Calculated properties

Within r2SCAN, Mn at the Cu(111)/TaN(0001) coincidence interface with N-terminated WC-type TaN (preferred site, area per solute 0.66 nm², surface cell ratio 4:3, relative rotation 30°, residual TaN strain -0.6% / -0.6%) (remark: an idealized interface, with no sites tried inside the TaN) is found to have a minimum Mn-N distance from the solute of 2.01 Å, a minimum Mn-Cu distance from the solute of 2.56 Å, a Mn solute charge from Bader analysis of 1.02 e, a m_Hirshfeld of the Mn solute of 3.67 μB and a Voronoi volume VV of solute Mn of 11.0 Å3.